Simulation summary

HSE06 on r²SCAN geometries gives a Ga atom (with a share of the trapped electrons; neighbours O at 1.89, 1.98 and 2.00 Å; nearest metal Zn at 2.54 Å; 2.34 Å from the defect) at interstitial H (charge -1; as a hydroxyl; nearest metals Zn at 2.3 Å, Ga at 2.3 Å, Ga at 2.4 Å, Ga at 2.7 Å and Ga at 3.0 Å) in amorphous Ga-Zn-O with Ga:Zn = 5:1 (remark: such values missed their lab check; a learned potential made the glass; metals trap two of the electrons; includes a lasting rearrangement of the glass) a C_Q(⁷¹Ga) of 43.2 MHz and an EFG asymmetry parameter η of 0.26.